Simulation summary

Compound	Space group	Method	Result
TiMoVC₂	R3m	r2SCAN meta-GGA	density of states within about 0.2 eV of the Fermi energy 0.383 states/eV per atom; direction-averaged Drude plasma frequency 4.264 eV; in-plane Drude plasma frequency 4.235 eV; Drude plasma energy ħω_p along the c axis 4.323 eV; ρ_0λ averaged over transport directions 13.71 10⁻¹⁶ Ω m²; bulk resistivity × MFP, basal plane 14.06 10⁻¹⁶ Ω m²
hexagonal close-packed Re	-	r2SCAN meta-GGA	density of states within about 0.2 eV of the Fermi energy 0.800 states/eV per atom; mean magnitude of the group velocity on the Fermi surface 5.703 10⁵ m/s; direction-averaged Drude plasma frequency 7.669 eV; in-plane Drude plasma frequency 7.000 eV; Drude plasma energy ħω_p along the c axis 8.857 eV; ρ_0λ averaged over transport directions 6.093 10⁻¹⁶ Ω m²